Calculated properties

We ran ωB97M-V/SMD//B3LYP-D4 on the third transition state in the aqueous cleavage of the Si-O bond of Si(OH)F2-OSiH3 (a cluster model of SiO2) by H3PO4 (2 further explicit waters, etchant at 1 mol/L, associative path; at this point: Si-O breaks) and found that its Wiberg bond index of the Si–O bond to the leaving group is 0.28, its net atomic charge of the silicon centre from intrinsic atomic orbitals is 2.01 e and its IAO atomic charge on the departing O atom is -0.86 e.

We ran ωB97M-V/SMD//B3LYP-D4 on the intermediate in the aqueous cleavage of the Si-O bond of Si(OSiH3)2(NH2)-OSiH3 (a cluster model of silicon oxynitride) by H3PO4 (3 further explicit waters, etchant at 1 mol/L, associative path; at this point: adduct) and found that its Wiberg bond index of the Si–O bond to the leaving group is 0.70, its net atomic charge of the silicon centre from intrinsic atomic orbitals is 1.87 e and its IAO atomic charge on the departing O atom is -1.02 e.

When the second intermediate in the aqueous cleavage of the Si-O bond of Si(OH)F2-OH by HF with HCl (3 further explicit waters, etchant at 1 mol/L, its parts already together, associative path; at this point: adduct) is calculated with ωB97M-V/SMD//B3LYP-D4, the Wiberg bond index of the Si–O bond to the leaving group is 0.43, the net atomic charge of the silicon centre from intrinsic atomic orbitals is 2.05 e and the IAO atomic charge on the departing O atom is -0.71 e.

We ran ωB97M-V/SMD//B3LYP-D4 on the second transition state in the aqueous cleavage of the Si-O bond of Si(OSiH3)3-OH (a cluster model of SiO2) by water (helped by NH3) (3 further explicit waters, etchant at 1 mol/L, associative path; at this point: H transfer) and found that its Wiberg bond index of the Si–O bond to the leaving group is 0.67, its net atomic charge of the silicon centre from intrinsic atomic orbitals is 1.86 e and its IAO atomic charge on the departing O atom is -0.87 e.

When the first intermediate in the aqueous cleavage of the Si-O bond of SiF-O at a corner of the prism Si6O9, on the edge between its two triangles, whose other corners bear H (a cluster model of SiO2) by water (helped by H3PO4) (3 further explicit waters, etchant at 1 mol/L, associative path; at this point: adduct) is calculated with ωB97M-V/SMD//B3LYP-D4, the Wiberg bond index of the Si–O bond to the leaving group is 0.67, the net atomic charge of the silicon centre from intrinsic atomic orbitals is 1.95 e and the IAO atomic charge on the departing O atom is -1.00 e.

When the first transition state of Si-O bond breaking in the aqueous etching of SiO$_{2}$ by H$_{3}$PO$_{4}$ (modeled with the Si(OH)$_{3}$-OSiH$_{3}$ cluster) (no further explicit waters, etchant at 1 mol/L, associative path; at this point: Si-O forms and H transfer) is calculated with ωB97M-V/SMD//B3LYP-D4, the Wiberg bond index of the Si–O bond to the leaving group is 0.51, the net atomic charge of the silicon centre from intrinsic atomic orbitals is 1.89 e, the IAO atomic charge on the departing O atom is -0.87 e and the forming-bond Si–O Wiberg index is 0.45.

We ran ωB97M-V/SMD//B3LYP-D4 on the third transition state in the aqueous cleavage of the Si-O bond of SiF3-OGa(OH)2(H2O) (a cluster model of a silicate of Ga) by water (3 further explicit waters, in pure water, associative path; at this point: Si-O breaks) and found that its Wiberg bond index of the Si–O bond to the leaving group is 0.13, its net atomic charge of the silicon centre from intrinsic atomic orbitals is 2.08 e and its IAO atomic charge on the departing O atom is -0.84 e.

We ran ωB97M-V/SMD//B3LYP-D4 on TS4 of Si-O bond breaking in Si(OSiH$_{3}$)(OH)$_{2}$-OH (SiO$_{2}$ cluster model) by H2O in water (3 further explicit waters, in pure water, associative path; at this point: Si-O breaks) and found that its Wiberg bond index of the Si–O bond to the leaving group is 0.22, its net atomic charge of the silicon centre from intrinsic atomic orbitals is 1.91 e and its IAO atomic charge on the departing O atom is -0.74 e.